| crystal | space group | case | functional | remark | result |
|---|---|---|---|---|---|
| Fe2Se3S | Pm | - | DFT-r2SCAN | - | maximum Pockels coefficient r_max 1.07 pm/V; maximum electro-optic figure of merit n³r 96.3 pm/V; maximum n³r/ε with ε along the applied field 3.69 pm/V |
| Ca5Co2Sc2O12 | C2 | - | DFT-HSE06 | - | electronic contribution to the dielectric constant 4.31; RI 2.08; birefringence 0.275; electronic zero-frequency reflectivity R(0) 0.122; electronic polarizability volume 32.0 Å³ per formula unit |
| orthorhombic perovskite samarium scandate | - | T/K = 600 | DFT-r2SCAN | - | frequency at which the normalised accumulated lattice thermal conductivity reaches 50% 58 1/cm; frequency at which the normalised accumulated lattice thermal conductivity reaches 90% 285 1/cm |
| cubic antiperovskite K3OI | - | - | r2SCAN+rVV10 | without LO-TO splitting | highest-frequency Γ mode without LO–TO splitting 234 1/cm |
| Sr3MnSn2O9 | P-3m1 | - | r2SCAN+U | has imaginary modes; without LO-TO splitting | highest-frequency Γ mode without LO–TO splitting 841 1/cm |
| GaAlS3 | Cmc21 | - | r2SCAN+rVV10 and r2SCAN | - | maximum longitudinal piezoelectric coefficient e33* 0.28 C/m²; absolute value of the hydrostatic piezoelectric charge coefficient 1.4 pC/N; max. thickness-mode k² 0.6 %; maximum thickness-shear electromechanical coupling coefficient k² 1.8 %; maximum effective transverse piezoelectric coefficient e31,f 0.32 C/m²; largest energy harvesting figure of merit e31,f²/ε 1.1 GPa |
| B-type holmium oxide | - | - | DFT-r2SCAN | - | average second-order on-site IFC of Ho atoms 259 N/m; average second-order on-site IFC of O atoms 175 N/m |
| Zr2N2Se | P63/mmc | electrons | r2SCAN with spin–orbit coupling | The undoped crystal's own electrons and holes change the coefficient by 10 μV/K or more up to 10¹⁹ per cm³ at 900 K, and the second set's often at heavier doping and lower temperature too. Those values hang on the gap, and on giving electrons and holes the same relaxation time. r2SCAN usually makes a gap too narrow. HSE06 gives these bands a gap of 1.13 eV | max. power factor/τ (T = 300 K) 6.0 ×10¹⁰ W/(m K² s); max. power factor/τ (T = 600 K) 16 ×10¹⁰ W/(m K² s); max. power factor/τ (T = 900 K) 29 ×10¹⁰ W/(m K² s) |
| MnCoGe | P3m1 | - | DFT-r2SCAN | - | phonon contribution to the Helmholtz free energy (T = 50 K) 34 meV per atom; phonon contribution to the Helmholtz free energy (T = 100 K) 31 meV per atom; phonon contribution to the Helmholtz free energy (T = 200 K) 14 meV per atom; phonon contribution to the Helmholtz free energy (T = 298 K) -13 meV per atom; phonon contribution to the Helmholtz free energy (T = 600 K) -139 meV per atom; phonon contribution to the Helmholtz free energy (T = 1000 K) -366 meV per atom |
| kaliochalcite (KCu2H3S2O10) | - | - | DFT-r2SCAN | has imaginary modes | maximum imaginary frequency in the phonon spectrum (given as negative) -616 1/cm; phonon cutoff frequency 3565 1/cm; ωLO,max at Γ 3565 1/cm |
| Sr3CaIr2O9 | P21/c | - | DFT-r2SCAN | - | phonon contribution to the Helmholtz free energy (T = 50 K) 57 meV per atom; phonon contribution to the Helmholtz free energy (T = 100 K) 55 meV per atom; phonon contribution to the Helmholtz free energy (T = 200 K) 44 meV per atom; phonon contribution to the Helmholtz free energy (T = 298 K) 24 meV per atom; phonon contribution to the Helmholtz free energy (T = 600 K) -75 meV per atom; phonon contribution to the Helmholtz free energy (T = 1000 K) -261 meV per atom |
| GaSnO(BO3) | Pnma | - | DFT-HSE06 | - | electronic contribution to the dielectric constant 3.98; RI 2.00; birefringence 0.136; electronic zero-frequency reflectivity R(0) 0.110; electronic polarizability volume 10.1 Å³ per formula unit |
| L12 ScPt3 | Pm-3m | - | PBEsol with spin–orbit coupling | - | ħω_p 4.6 eV; root-mean-square Fermi velocity 0.41 ×10⁶ m/s; N_↑(EF) + N_↓(EF) 0.75 per eV per atom; electron–phonon coupling constant λ 0.30; transport EPC parameter 0.31; median phonon energy weighted by α_tr²F(ω)/ω 14 meV |
| LaCrTeO6 | P-31c | - | r2SCAN+U | - | S11 + S12 at 0 K 3.57 1/TPa; elastic compliance constant s13 at T = 0 K -1.87 1/TPa; elastic compliance constant s33 at T = 0 K 7.46 1/TPa |
| SnF4 (tin(IV) fluoride) | I4/mmm | - | r2SCAN+rVV10 | - | root-mean-square displacement of Sn along one axis at 298 K 0.077 Å; root-mean-square displacement of F along one axis at 298 K 0.117 Å |
| Bi10O12(SeO4)3 | C2 | - | DFT-r2SCAN | - | main Raman peak position 822 1/cm; percent of the area under the Raman spectrum due to the strongest band 12; Raman scattering efficiency of the most intense mode 250 ×10⁻⁹ per cm per sr; total Raman efficiency S_tot 2200 ×10⁻⁹ per cm per sr; average electronic permittivity εel 4.75 |
| K3MnCrO8 | R3m | - | DFT-r2SCAN | - | powder SHG coefficient 33.3 pm/V; maximum second-order NLO coefficient d for co-polarized fundamental and SH waves 82.1 pm/V; Miller's rule coefficient Δ 3.859 pm/V |
| Cs2Gd6N2Te7 | C2/m | at 300 K | r2SCAN+rVV10 | - | median group speed of heat-carrying modes in the direction of best heat conduction 1.1 km s⁻¹; median phonon lifetime (heat-carrying modes, κ_max direction) 7.2 ps |
| Sc2GeO5 | C2/c | - | DFT-r2SCAN | - | ΔHf -3.1 eV atom⁻¹ |
| CsPuTeO6 | Imma | - | DFT-r2SCAN | - | phonon cutoff frequency 796 1/cm; ⟨ωph⟩ 313 1/cm; Debye characteristic temperature from the first moment of the phonon spectrum 601 K; largest gap in the vibrational density of states (VDOS) 0 1/cm; ZPE 58.3 meV per atom; isochoric specific heat capacity (298 K) 0.298 kJ/(kg K) |
| Pd2CrO6 | P-1 | - | r2SCAN+rVV10 | without LO-TO splitting | highest-frequency Γ mode without LO–TO splitting 603 1/cm |
| CaCl2·2H2O | Pbcn | - | r2SCAN and r2SCAN+rVV10 | - | static dielectric constant ε0 6 |
| matlockite-type samarium oxychloride | - | T/K = 300 | DFT-r2SCAN | - | cutoff frequency for 50% of the phonon heat transport in 100 nm grains 101 1/cm; cutoff frequency for 90% of the phonon heat transport in 100 nm grains 421 1/cm |
| CaBiO3 | R3 | holes | HSE06 with spin–orbit coupling | - | thermopower S with 1e+18 carriers/cm³ at 600 K 745 μV/K; thermopower S with 1e+19 carriers/cm³ at 600 K 547 μV/K; thermopower S with 1e+20 carriers/cm³ at 600 K 349 μV/K; thermopower S with 1e+21 carriers/cm³ at 600 K 154 μV/K |